Calculated properties

When Mo on Hf's site in monoclinic HfO2 (space group P21/c) (charge -2, spin 1, about C1 symmetry) is calculated with DFT-HSE06 (remark: this charge is never the stable one), the total net spin on hafnium atoms is -0.08 electrons, the total net spin on molybdenum atoms is 1.79 electrons and the total net spin on oxygen atoms is 0.28 electrons.